First-principles data

pristine TiN (100) facet, N atom (in C4H12HfN2; bonded to 2 C and Hf, and to Ti of the surface) of the adsorbed product of the step Hf(NMe2)3* → Hf(NMe2)2* + NMe2* (earlier: Hf(NMe2)4 dissociates at its bond to NMe2), θ = 0.86 nm⁻² by r2SCAN on r2SCAN+rVV10 geometries (remark: the program warned about the relaxation's electronic state; the product may have lower forms) => net Bader charge of the nitrogen atom in the ground state -1.31 e, q_Bader(N) with the core hole (hole charge included) -1.22 e, number of electrons gained by the adsorbate on core-hole formation from Bader analysis, which overestimates the charge transfer 0.68
aluminum nitride (AlN), Be_Al-V_N associate, charge +2, atom: N with 1 Be at 1.70 Å and 3 Al at 1.87 to 1.90 Å, 1.7 Å from the defect by r2SCAN meta-GGA => net Bader charge on N in the ground state -2.41 e, N Bader charge variation ΔQ with respect to the perfect lattice -0.01 e